PBEsol ΔSCF on r2SCAN+rVV10 geometries gives a surface Rh atom (bonded to 9 Rh, and to Cl of the adsorbate; 0.1 Å above the adsorbate-free surface's top heavy atom; one of 4 alike) beside intact adsorbed MoCl5 on adsorbate-free Rh(111) (1.01 nm⁻² coverage) (remark: its lab check passed, but had no case like this; includes a rearrangement of the slab) a core-level Rh 3d5/2 binding energy (from the Fermi level, calibrated to one measured line) of 306.88 eV and a core-level Rh 3d5/2 binding-energy shift (relative to the substrate's own line) of -0.34 eV.